DFT results

Within rSCAN, CuAlS2 (P-4m2) (remark: doubtful: it includes the strain energy of another functional's geometry) is found to have a ΔE<sub>f</sub> of -0.98 eV per atom.
Al<sub>3</sub>NiCo<sub>2</sub> (C2/m) was studied in DFT-LDA (remark: doubtful: it includes the strain energy of another functional's geometry), where its ΔE<sub>f</sub> equals -0.49 eV per atom.
Within DFT (PBEsol), Cd<sub>3</sub>BeS<sub>2</sub>Se<sub>2</sub> (R3m) is found to have a ΔE<sub>f</sub> of -0.62 eV per atom.
Within r²SCAN-L, Cd<sub>5</sub>Se<sub>4</sub>Te (R3m) is found to have a ΔE<sub>f</sub> of -0.66 eV per atom.
Within PET-OMat-S (machine-learned potential), In<sub>6</sub>P<sub>5</sub>Sb (P3m1) is found to have a ΔE<sub>f</sub> of -0.18 eV per atom.
MnWF6 (R-3) was studied in rev-vdW-DF2 (remark: doubtful: it includes the strain energy of another functional's geometry), where its ΔE<sub>f</sub> equals -2.37 eV per atom.
Within WC, TaW2Ga (P4/mmm) is found to have a ΔE<sub>f</sub> of 0.09 eV per atom.
Al<sub>5</sub>InN<sub>6</sub> (P31m) was studied in r²SCAN+D3(BJ), where its ΔE<sub>f</sub> equals -1.40 eV per atom.
Within HSE06 hybrid DFT, In5Al2AsSb6 (R3m) is found to have a ΔE<sub>f</sub> of -0.25 eV per atom.
Within DFT (PBEsol), Zr2TiSb (P4/mmm) is found to have a ΔE<sub>f</sub> of -0.44 eV per atom.
MgPtCuGa (F-43m) was studied in r2SCAN meta-GGA, where its ΔE<sub>f</sub> equals -0.50 eV per atom.
WNi<sub>3</sub>TiHf (R3m) was studied in PET-OMat-S (machine-learned potential), where its ΔE<sub>f</sub> equals -0.22 eV per atom.